Within r2SCAN, CsRbTlAlS4 [C2/c] is found to have a net moment of 0.0 μB per atom.